Computed values

At the TM level, La2BiSbO8 in C2 (remark: doubtful: it includes the strain energy of another functional's geometry) shows a mixing energy relative to LaBiO4 and LaSbO4 in the C2/c structure of 7.012 meV/atom.